Task: estimate the Meep, on r2SCAN+U with the gap of HSE06 result for NiPdO3 [R-3].
Answer: wire grid polarizer contrast ratio at 248 nm 32.5 dB and wire-grid transmittance T at λ = 248 nm 44 %

Task: estimate the Boltzmann equation in r2SCAN, with K's mass set to 133 result for KZn2ScO4 [R-3m] (temperature: 300, mass of: K, mass: 133.0).
Answer: r2SCAN Boltzmann-transport lattice thermal conductivity κ$_{lat}$ at room temperature, averaged over x, y and z, with the mass of one element artificially changed 10.68 W/m-K, lattice thermal conductivity along the most conductive direction at room temperature (BTE, r2SCAN, atomic mass of one element changed) 13.04 W/m-K, lattice thermal conductivity along the least conductive direction at room temperature (BTE, r2SCAN, one element's atomic mass modified) 5.95 W/m-K, lattice thermal conductivity anisotropy κ$_{max}$/κ$_{min}$ at room temperature with one element's mass changed (BTE, r2SCAN) 2.19, κ$_{lat}$ (avg., isotopically pure, 300 K, r2SCAN-BTE, mass of one element modified) 10.92 W/m-K and mean phonon Γ/ω at room temperature (r2SCAN BTE, atomic mass of one species altered) 1.85 %